Task: estimate the PBEsol result for a 2D slab of MgPbO2 (+1% in-plane biaxial strain) (remark: doubtful).
Answer: VBM depth below vacuum 4.30 eV

Q: What does r2SCAN give for a 2D slab of titanium diselenide (TiSe2) (lattice fixed to that of SnSe2)?
A: The VBM depth below vacuum is 6.10 eV.

Q: What does LDA give for a sheet of Ga2SeS (remark: doubtful)?
A: The VBM depth below vacuum is 6.21 eV.

Task: estimate the PBE result for a 2D slab of ordered W0.5Mo0.5Te2.
Answer: VBM depth below vacuum 4.77 eV

Q: What does SCAN give for a sheet of HfTe2 (+3% biaxial strain in its plane)?
A: The VBM depth below vacuum is 5.02 eV.

Q: What does PW91 give for a sheet of Ba3SnO4 (+1% uniaxial strain along a shortest lattice vector) (remark: doubtful)?
A: The VBM depth below vacuum is 3.41 eV.

Q: What does rSCAN give for a 2D slab of arsenic triselenide (As2Se3) (lattice fixed to that of Sb2Se3)?
A: The VBM depth below vacuum is 5.72 eV.

Task: estimate the HSE06@PBE result for a 2D slab of YLuCl6.
Answer: VBM depth below vacuum 9.35 eV

Task: estimate the r2SCAN result for a sheet of GaS (-0.5% uniaxial strain in its plane, at right angles to a shortest lattice vector).
Answer: VBM depth below vacuum 6.54 eV

Task: estimate the r²SCAN+D3(BJ) result for a 2D slab of ordered AlSe0.5S0.5.
Answer: VBM depth below vacuum 6.25 eV

Task: estimate the PBEsol+D3 result for a 2D slab of ordered Bi2Se0.5Te2.5 (uniaxially strained by +2% along a shortest lattice vector) (remark: doubtful).
Answer: VBM depth below vacuum 5.71 eV

Q: What does r2SCAN give for a 2D slab of Hf2TiS6?
A: The VBM depth below vacuum is 6.41 eV.